formula, functional, remark, result
K(110) on SrO(110) (rock salt structure), r2SCAN+rVV10 with HSE06 band edges, -, electron barrier 0.85 eV
Ta/InGaP2(001) stack, r2SCAN with HSE06 band edges, this method failed a lab check: a barrier's change between two contacts on one III–V crystal; this method failed a lab check: a barrier's change between two nitrides or other such compounds on Si or Ge, electron barrier 0.91 eV; hole barrier 0.82 eV
SnP3/6H-SiC(0001) stack, r2SCAN with HSE06 band edges, this method failed its lab check, electron barrier 0.32 eV; hole barrier 2.59 eV
Pnma Cr3C(010) deposited on P6_3/mmc InSe(0001), r2SCAN+rVV10 with HSE06 band edges, this method failed a lab check: a barrier's change between two metals on one substrate, electron barrier 0.49 eV; hole barrier 0.63 eV
Fm-3m VN(100) on P63/m PrBr3(10-11), r2SCAN+rVV10 with HSE06 band edges, this method failed a lab check: a barrier's change between two metals on one substrate; 4f levels left out, electron barrier 0.61 eV; hole barrier 3.70 eV
I41/amd Zr9S2(001) on P2/c ScTaO4(010), r2SCAN+rVV10 with HSE06 band edges, this method failed a lab check: a barrier's change between two metals on one substrate, electron barrier 1.12 eV; hole barrier 4.68 eV
P-3m1 Ni2In3(10-10) deposited on F-43m ZnSe(110), r2SCAN+rVV10 with HSE06 band edges, this method failed a lab check: a barrier's change between two metals on one substrate, electron barrier 0.99 eV; hole barrier 1.36 eV
TiNi2Ga/c-BN(001) stack, r2SCAN with HSE06 band edges, this method failed its lab check, electron barrier 2.98 eV; hole barrier 2.80 eV
P-62m TaN(10-11) on Fm-3m Cs2ZrCl6(100), r2SCAN+rVV10 with HSE06 band edges, this method failed a lab check: a barrier's change between two metals on one substrate, electron barrier 0.75 eV; hole barrier 4.17 eV
Ta2C/SiGe(001) stack, r2SCAN with HSE06 band edges, this method failed its lab check, electron barrier 0.48 eV; hole barrier 0.55 eV
NbC/GaSb(110) stack, r2SCAN with HSE06 band edges, this method failed a lab check: a barrier's change between two contacts on one III–V crystal; this method failed a lab check: a barrier's change between two nitrides or other such compounds on Si or Ge, electron barrier 0.13 eV; hole barrier 0.40 eV
Tl on AlGaSb2(001), r2SCAN with HSE06 band edges, this method failed a lab check: a barrier's change between two contacts on one III–V crystal; this method failed a lab check: a barrier's change between two nitrides or other such compounds on Si or Ge, electron barrier 0.65 eV; hole barrier 0.19 eV